Calculated properties

Crystal	Space group	Method	Result
LaRh2Pt	R-3m	DFT (r2SCAN)	average Bader charge of La 1.53 e; average Bader charge of Rh -0.41 e; average Bader charge of Pt -0.71 e
ordered Rb0.25K0.75O2	I4/mmm, no. 139	DFT (r2SCAN)	enthalpy of formation -0.91 eV atom⁻¹
RuN2	Pnnm	DFT (r2SCAN)	resistivity × MFP, worst axis 18.5 ×10⁻¹⁶ Ω m²
Ag3(NO3)2(N3)	Cmc21, no. 36	DFT (r2SCAN)	enthalpy of formation -0.05 eV atom⁻¹
Y2Co2B2CN	P4mm	DFT (r2SCAN)	Y 4d projected DOS at the Fermi level (states/eV per Y atom) 0.18; Co 3d projected DOS at the Fermi level (states/eV per Co atom) 1.10; B 2p projected DOS at the Fermi level (states/eV per B atom) 0.14; C 2p projected DOS at the Fermi level (states/eV per C atom) 0.29; N 2p projected DOS at the Fermi level (states/eV per N atom) 0.075
BaLaPd2Sb2	P-3m1, no. 164	r2SCAN+rVV10	ε2^inter(0.5 eV) 23; ε2^inter(0.75 eV) 13; ε2^inter(1 eV) 6.8; ε2^inter(1.25 eV) 6.8; ε2^inter(1.5 eV) 16; ε2^inter(2 eV) 11
VFe4	I4/m, no. 87	DFT (r2SCAN)	principal component of the electric field gradient at the vanadium site 0.84 ×10²¹ V/m²; EFG asymmetry parameter η at the V site 0.00; size of the V NMR quadrupolar coupling CQ 1.05 MHz; position of the highest-frequency peak in the vanadium NQR spectrum 0.226 MHz; principal component of the electric field gradient at the iron site 1.83 ×10²¹ V/m²; EFG asymmetry parameter η at the Fe site 0.88
CuMgRhO4	Imma, no. 74	DFT (r2SCAN)	modulus of rigidity 58.1 GPa; E 157 GPa; Poisson's ratio 0.35; mass density 5.65 g/cm^3; bulk modulus (K) 176 GPa; Ranganathan–Ostoja-Starzewski anisotropy index 0.71
SiH2Br6	C2/c, no. 15	r2SCAN+rVV10	energy above the ground-state hull 13 meV per atom; E_coh per atom 2.64 eV atom⁻¹; mass density 3.35 g/cm^3
Ta3Se4	P63/m	hybrid DFT (HSE06)	computed energy band gap 0.00 eV
Sc2Rh5SiB2	P4/mbm, no. 127	DFT (r2SCAN)	nearest-neighbour Rh–B distance 2.21 Å; nearest-neighbour Rh–Si distance 2.56 Å; nearest-neighbour Sc–B distance 2.59 Å
YAlSi	Cmcm, no. 63	DFT (r2SCAN)	real dielectric function ε1(633 nm) 5.9; ε″(633 nm) 21
ZrTaGa2	Pnma, no. 62	DFT (r2SCAN)	volume 17.8 Å³ per atom
Cu3Zn2Al2	R-3m	DFT (r2SCAN)	average Bader volume of Cu 17.0 Å^3; average Bader volume of Zn 13.3 Å^3; average Bader volume of Al 9.5 Å^3
K5Cd3F12	P-62m, no. 189	DFT (r2SCAN)	density of states at the Fermi energy 0.53 per eV per atom
ordered ScSn0.5Ge0.5	P21/m, no. 11	DFT (r2SCAN)	unscreened plasma frequency 3.52 eV; RMS Fermi velocity 4.65 ×10⁵ m/s; electrical resistivity times electron MFP 19.0 ×10⁻¹⁶ Ω m²; smallest principal plasma frequency 2.00 eV; largest intraband plasma frequency 5.21 eV; ρλ product along the best axis 8.64 ×10⁻¹⁶ Ω m²